Crystal; Space group; System; Theory; Formation energy E_f [eV]
AlWNbC; P-3m1, No. 164; Al_Nb×, 32-atom supercell, elemental reference states; r2SCAN meta-GGA; 1.61
NiCoHfSi3; R3m, No. 160; Co_i×, 24-atom supercell, elemental reference states; SevenNet-l3i5 (machine-learned potential); -1.02